Computed values

According to r2SCAN shifted to the HSE06 gap, BaY2PtO5 (space group P4/mbm) has an onset of direct absorption at 1 per μm of 4.10 eV, a calculated onset above band gap of 0.05 eV, an onset of direct absorption at 10 per μm of 4.37 eV, a direct absorption at 589 nm of 0.00 per μm and an efficiency of an ideal solar cell 0.5 μm thick by direct absorption of 0.0 %.

According to r2SCAN+rVV10 shifted to the HSE06 gap, C18H28N4O2S2Si (space group P-1) has an onset of direct absorption at 1 per μm of 4.01 eV, a calculated onset above band gap of 0.07 eV, an onset of direct absorption at 10 per μm of 4.05 eV, a direct absorption at 589 nm of 0.00 per μm and an efficiency of an ideal solar cell 0.5 μm thick by direct absorption of 0.0 %.

At the r2SCAN+rVV10 shifted to the HSE06 gap level, C7H5MnNO5 (space group P2_1/c) shows an onset of direct absorption at 1 per μm of 3.31 eV, a calculated onset above band gap of 0.00 eV, an onset of direct absorption at 10 per μm of 5.00 eV, a direct absorption at 589 nm of 0.00 per μm and an efficiency of an ideal solar cell 0.5 μm thick by direct absorption of 2.2 %.

At the r2SCAN shifted to the HSE06 gap level, LiAgPtF6 (space group P-31c) shows an onset of direct absorption at 1 per μm of 3.63 eV, a calculated onset above band gap of 0.09 eV, an onset of direct absorption at 10 per μm of 3.69 eV, a direct absorption at 589 nm of 0.00 per μm and an efficiency of an ideal solar cell 0.5 μm thick by direct absorption of 0.8 %.

According to r2SCAN shifted to the HSE06 gap, K3PaF7 (space group Cm) has an onset of direct absorption at 1 per μm of 3.34 eV, a calculated onset above band gap of 0.44 eV, an onset of direct absorption at 10 per μm of 5.13 eV, a direct absorption at 589 nm of 0.00 per μm and an efficiency of an ideal solar cell 0.5 μm thick by direct absorption of 1.0 %.

According to r2SCAN+U+rVV10 shifted to the HSE06 gap, CsYMnCl6 (space group P312) has an onset of direct absorption at 1 per μm of 5.61 eV, a calculated onset above band gap of 0.18 eV, an onset of direct absorption at 10 per μm of 6.65 eV, a direct absorption at 589 nm of 0.00 per μm and an efficiency of an ideal solar cell 0.5 μm thick by direct absorption of 0.0 %.

According to r2SCAN shifted to the HSE06 gap + spin-orbit coupling, KTlMgBr4 (space group P2_1/m) has an onset of direct absorption at 1 per μm of 4.70 eV, a calculated onset above band gap of 0.09 eV, an onset of direct absorption at 10 per μm of 4.79 eV, a direct absorption at 589 nm of 0.00 per μm and an efficiency of an ideal solar cell 0.5 μm thick by direct absorption of 0.0 %.

According to r2SCAN+U shifted to the HSE06 gap, CuCr2O4H (space group P-6m2) has an onset of direct absorption at 1 per μm of 3.91 eV, a calculated onset above band gap of 0.40 eV, an onset of direct absorption at 10 per μm of 3.97 eV, a direct absorption at 589 nm of 0.00 per μm and an efficiency of an ideal solar cell 0.5 μm thick by direct absorption of 0.1 %.

According to r2SCAN+U shifted to the HSE06 gap, HgMnF6 (space group R-3) has an onset of direct absorption at 1 per μm of 4.55 eV, a calculated onset above band gap of 0.19 eV, an onset of direct absorption at 10 per μm of 4.90 eV, a direct absorption at 589 nm of 0.00 per μm and an efficiency of an ideal solar cell 0.5 μm thick by direct absorption of 0.0 %.

At the r2SCAN shifted to the HSE06 gap level, Sr2InAlO5 (space group Cmc2_1) shows an onset of direct absorption at 1 per μm of 4.51 eV, a calculated onset above band gap of 0.08 eV, an onset of direct absorption at 10 per μm of 5.50 eV, a direct absorption at 589 nm of 0.00 per μm and an efficiency of an ideal solar cell 0.5 μm thick by direct absorption of 0.0 %.

At the r2SCAN+rVV10 shifted to the HSE06 gap level, Ba2AgAlS4 (space group P2_1/c) shows an onset of direct absorption at 1 per μm of 3.59 eV, a calculated onset above band gap of 0.57 eV, an onset of direct absorption at 10 per μm of 4.12 eV, a direct absorption at 589 nm of 0.00 per μm and an efficiency of an ideal solar cell 0.5 μm thick by direct absorption of 0.9 %.

At the r2SCAN shifted to the HSE06 gap level, ordered In0.5Al0.5F2 (space group P4/mmm) shows an onset of direct absorption at 1 per μm of 4.14 eV, a calculated onset above band gap of 0.22 eV, an onset of direct absorption at 10 per μm of 4.20 eV, a direct absorption at 589 nm of 0.00 per μm and an efficiency of an ideal solar cell 0.5 μm thick by direct absorption of 0.0 %.